Ti2InC MAX phase | DFT-PBE | average volume per atom 15 Å³/atom
Mo2S3Se (space group P3m1), +3% uniaxial strain parallel to [1-100] | MACE-MPA-0+D3(BJ) (machine-learned potential) (remark: without LO-TO splitting) | maximum zone-center phonon frequency (no LO-TO splitting) 467 cm⁻¹